Computed values

crystal & system & theory & remark & result \\
\hline
single Hf atom on freestanding 1T-HfSe2 monolayer with one Se vacancy in the top Se layer & - & RPBE on r²SCAN+rVV10 geometries & the same calculation in r2SCAN+rVV10 missed its lab check; may not be converged & energy at the penetration transition state, referenced to the free atom -2.49 eV; relative energy of the pass-through transition state (zero: adatom on pristine sheet) 1.51 eV \\
one F atom on defective freestanding ML h-BN (single V_N) & relaxed defect with distinct sides, one designated upper & r²SCAN+rVV10 & r2SCAN+rVV10 missed the one such barrier measured & ETS for permeation (relative to the free atom) -3.23 eV; transition-state energy for crossing the sheet vs. ½ F2 -2.39 eV; ETS for crossing the sheet vs an adatom on the pristine sheet -1.61 eV \\